r2SCAN-D4//ωB97X-D3(BJ) predicts that the gas-phase DEA channel C2H5Br + e⁻ → CH2BrCH2⁻ (as loosely bound fragments) + H (parent molecule: bromoethane) (remark: not checked against measurements) has a minimum energy thermochemically required for the reaction at 0 K of 1.07 eV.
B2GP-PLYP-D3(BJ)//ωB97X-D3(BJ) predicts that the gas-phase dissociative ionization e⁻ + Rh(iPr-amd)(CO) → Rh(CO) + iPr-amd⁺ (rearranged) + 2 e⁻ (iPr-amd: N,N'-diisopropylacetamidinato) (remark: not checked against measurements) has a minimum energy thermochemically required for the reaction at 0 K of 8.90 eV.
ωB97M-V//ωB97X-D3(BJ) gives the gas-phase dissociative ionization e⁻ + SiEtF → SiF⁺ + C2H5 + 2 e⁻ (remark: not checked against measurements) a minimum energy thermochemically required for the reaction at 0 K of 10.24 eV.
r2SCAN-D4//ωB97X-D3(BJ) predicts that the gas-phase dissociative ionization e⁻ + Si(iPr)F2 → Si(iPr)F⁺ + F + 2 e⁻ (remark: not checked against measurements) has a minimum energy thermochemically required for the reaction at 0 K of 13.47 eV.
ωB97M-V//ωB97X-D3(BJ) gives the gas-phase dissociative ionization e⁻ + TiCpH2 → TiH2 + Cp⁺ + 2 e⁻ (remark: not checked against measurements; unsure, as CCSD(T) disagrees) a minimum energy thermochemically required for the reaction at 0 K of 12.36 eV.
PBE0-D3(BJ)//ωB97X-D3(BJ) gives the gas-phase dissociative electron attachment e⁻ + POCl3 → PCl3 + O⁻ (remark: not checked against measurements) a minimum energy thermochemically required for the reaction at 0 K of 3.78 eV.
r2SCAN-D4//ωB97X-D3(BJ) predicts that the gas-phase ion-pair formation e⁻ + Co(iPr-amd) → Co⁻ + iPr-amd⁺ (rearranged) + e⁻ (iPr-amd: N,N'-diisopropylacetamidinato) (remark: not checked against measurements) has a minimum energy thermochemically required for the reaction at 0 K of 7.82 eV.
r2SCAN-D4//ωB97X-D3(BJ) predicts that the gas-phase dissociative ionization e⁻ + SiH2(NMe2)2 → SiH2(NMe2) + NMe2⁺ + 2 e⁻ (remark: not checked against measurements; a ground state's spin is unsure; the ion is taken intact, though it has a lower isomer) has a minimum energy thermochemically required for the reaction at 0 K of 12.19 eV.
CCSD(T)//ωB97X-D3(BJ) gives dissociative electron ionisation of an isolated Hf(SiH3)Cl3 molecule giving neutral Hf(SiH3)Cl2, Cl⁺ and 2 outgoing electrons (remark: not checked against measurements) a minimum energy thermochemically required for the reaction at 0 K of 18.31 eV.
r2SCAN-D4//ωB97X-D3(BJ) gives the dissociative (e,2e) ionization of gas-phase Zn(SH) to SH⁺ and neutral Zn (remark: not checked against measurements) a minimum energy thermochemically required for the reaction at 0 K of 11.78 eV.
r2SCAN-D4//ωB97X-D3(BJ) predicts that the gas-phase ion-pair formation e⁻ + NiPr2 → CH3CHNCH(CH3)2⁺ + CH3⁻ + e⁻ (parent molecule: diisopropylaminyl radical) (remark: not checked against measurements) has a minimum energy thermochemically required for the reaction at 0 K of 9.08 eV.
CCSD(T)//ωB97X-D3(BJ) predicts that the loss of Br⁻ from RuClBr2 on gas-phase electron attachment to leave neutral RuClBr (remark: not checked against measurements) has a minimum energy thermochemically required for the reaction at 0 K of -1.35 eV.